1. Hg2O5PbZn2 (C2/m, No. 12): DFT-PBE (remark: doubtful) angle β between the conventional lattice vectors a and c 133.4 deg
2. W3Mo5N8 (C2/m): DFT-r2SCAN angle β between the conventional lattice vectors a and c 90.02 deg
3. HfF4 (P2/c): PBE+D3(BJ) (remark: doubtful) angle β between the conventional lattice vectors a and c 115.1 deg